## intermetallic MgSc2Ir (space group P4/mmm), -0.5% biaxial strain in the (110) plane
PBEsol results
electronic density of states near the Fermi level (within about 0.2 eV): 0.620 states/eV per atom
mean Fermi velocity ⟨v_F⟩: 3.886 10⁵ m/s
ΔE vs. the undeformed cell: 0.435 meV/atom
⟨σ_∥⟩ (tension positive): -0.552 GPa